| Compound | Space group | Method | G-modulus [GPa] | Modulus of elasticity [GPa] |
|---|---|---|---|---|
| FeGeO3 | P-1 | r²SCAN+U | 49 | 132 |